First-principles data

CdHgSTe (space group R3m), +3% biaxial strain in the (0001) plane | DFT (PBE) (remark: without LO-TO splitting) | ω_max(Γ) 239 cm⁻¹
Sr₂BiNbO₆ (space group P4/mmm) | SCAN (remark: doubtful: it includes the strain energy of another functional's geometry) | E_form -2.44 eV atom⁻¹
ScTi₄Fe₅Sn₅ (space group R3m) | DFT (PBE) | magnetization M 0.10 μB/atom
SnBeSe₂ (space group R3̄m) | MS2 (remark: doubtful: it includes the strain energy of another functional's geometry) | E_form -0.27 eV atom⁻¹
GaTaC₂ (space group R3m) | DFT (PBE) | V/N 13.9 Å^3/atom
ordered Cd₀.₇₅Zn₀.₂₅Se₀.₅Te₀.₅ (space group Cm), uniaxial strain ε = -3% along [001] | HSE06@PBE | calculated energy gap 1.29 eV
MnSe (space group Fm-3m) | DFT (PBE) | D(E) averaged from about 0.2 eV below to about 0.2 eV above E_F 0.509 states/eV per atom | mean magnitude of the group velocity on the Fermi surface 5.098 10⁵ m/s | spin polarisation in the vicinity of the Fermi level -4.97 % | highest spin moment of any atom 4.187 μB
BiCrO₃ (bismuth chromite) (space group P4mm) | DFT (LDA) (remark: not the ground state; doubtful: it includes the strain energy of another functional's geometry) | E_form -1.65 eV atom⁻¹